DFT (LDA) predicts that CaSrAsI (Pmm2, #25) has an electron effective mass of 0.25 m₀.
DFT (LDA) predicts that TaW2 (Fmmm) (+1.5% biaxial strain in the (001) plane, other dimensions held) has a D(E) averaged from about 0.2 eV below to about 0.2 eV above EF of 0.447 states/eV per atom, a mean Fermi velocity ⟨vF⟩ of 7.848 10⁵ m/s, a ΔE vs. the undeformed cell of 14.20 meV atom⁻¹ and an average in-plane stress (tensile positive) of 9.236 GPa.
DFT-PBEsol gives Pt2Ni2GeSi3 (Pm) (+1.6% biaxial strain in the (001) plane, other dimensions held) a D(E) averaged from about 0.2 eV below to about 0.2 eV above EF of 0.246 states/eV per atom, a ΔE vs. the undeformed cell of 8.629 meV atom⁻¹ and an average in-plane stress (tensile positive) of 6.070 GPa.
DFT-r2SCAN gives Ni2FeMn (P4/mmm, #123) (-3% biaxial strain in the (001) plane) a D(E) averaged from about 0.4 eV below to about 0.4 eV above EF of 0.615 states/eV per atom and a largest local magnetic moment (spin contribution) of 3.297 μ_B.
DFT-PBE predicts that Sc2BiLaO6 (P-3m1, #164) (remark: doubtful: it includes the strain energy of another functional's geometry) has a formation energy of -2.92 eV/atom.
WC predicts that ZnCdSe2 (P3m1, #156) (-0.5% biaxial strain in the (0001) plane) has a ΔE vs. the undeformed cell of 0.367 meV atom⁻¹ and an average in-plane stress (tensile positive) of -0.475 GPa.
DFT-PBE gives TlPbI3 (thallium lead triiodide) (Pm-3m, #221) (at 2 GPa) a min. optical phonon freq. at Γ (imag. as negative) of -40.79 1/cm.
MACE-MPA-0 (machine-learned potential) gives ZrHfGe2O8 (Pm, #6) an arithmetic mean of the Voigt and Reuss shear moduli of 44.23 GPa and an E_Hill of 114.3 GPa.
DFT-PBE gives VMoNb2O8 (Pm, #6) a net spin moment of 0.17 μB/atom.
HSE06@PBE predicts that Ta2LiKO6 (R3, #146) (-2.4% biaxial strain in the (0001) plane) has a calculated bandgap energy of 4.80 eV.
rev-vdW-DF2 predicts that a two-dimensional crystal of GeSb2S4 (+2.4% uniaxial strain in its plane, at right angles to a shortest lattice vector) has a ΔE vs. the undeformed cell of 2.655 meV atom⁻¹ and a uniaxial membrane stress (negative in compression) of 1.913 N/m.
PBE+U gives EuCu6Al6 (C2/m) a cell volume per atom of 15.1 Å^3/atom.